Simulation summary

crystal  case  theory  remark  result
Mo(110) (clean surface)  reaction HfCl4 → HfCl4* (between the inhibitors) at a full inhibitor layer of (dimethylamino)trimethylsilane (bound by SiMe3(NMe2) → SiC5H14N* + ½ H2; 2.0 per nm²), cell footprint 1.54 nm², gas pressure set to 10 Pa  transition-state theory on r2SCAN+rVV10  not checked against measurements; from a constrained structure, not a true saddle; the inhibitors move aside, over an unknown barrier; the top may be a constrained point on the way into the layer; with estimated vibrations  log10 of the prefactor of the reaction from the adsorbed state in s⁻¹ at 250 °C 12.1; log10 of the forward rate constant from the adsorbed state (s⁻¹) at 250 °C 9.6
a-Al₂O₃ slab with 7.2 surface OH per nm²  reaction O-H* + HfCl4 → O-HfCl3* + HCl at a full inhibitor layer of butylphosphonic acid (bound by BuPO3H2 + OH* → PC4H10O3* + H2O; 5.4 per nm²), cell footprint 1.11 nm², gas pressure set to 10 Pa  transition-state theory on r2SCAN+rVV10  not checked against measurements; from a constrained structure, not a true saddle; one patch of a glass that a learned potential made; the reference layer relaxed to a lower form; the slab has a lower form; with estimated vibrations  log10 of the prefactor of the reaction from the adsorbed state in s⁻¹ at 250 °C 12.5; log10 of the forward rate constant from the adsorbed state (s⁻¹) at 250 °C -49.9
bare Ru(0001)  reaction butanal → C4H7O* + H* (by C-H scission), 1.01 nm² cell, gas at 10 Pa  transition-state theory on r2SCAN+rVV10  this method missed its lab check on sticking probabilities  log10 of the prefactor of the reaction from the adsorbed state in s⁻¹ at 250 °C 13.0; log10 of the forward rate constant from the adsorbed state (s⁻¹) at 250 °C 13.0; common logarithm of the rate coefficient for the reverse process (per second) at 250 °C 6.6; log10 of the reactive sticking coefficient at 250 °C 0.0
W(110) (clean surface)  reaction HfCpCl3 → Hf(C5H5)Cl2* + Cl* (HfCpCl3 = trichloro(cyclopentadienyl)hafnium) at a full inhibitor layer of acetylacetone (enol) (bound by Hacac → C5H7O2* + ½ H2; 2.7 per nm²), cell footprint 1.48 nm², gas pressure set to 10 Pa  transition-state theory on r2SCAN+rVV10  not checked against measurements; from a constrained structure, not a true saddle; with estimated vibrations  log10 of the prefactor of the reaction from the adsorbed state in s⁻¹ at 250 °C 12.2; log10 of the forward rate constant from the adsorbed state (s⁻¹) at 250 °C -4.2